Computed values

Be6S5O (P31m, #157), +0.8% biaxial strain in the (0001) plane / mBEEF / atomic volume: 13.0 Å³ per atom
KLaHf2O6 (potassium lanthanum hafnium oxide) (P4/mmm, #123) / PBEsol / atomic volume: 13.7 Å³ per atom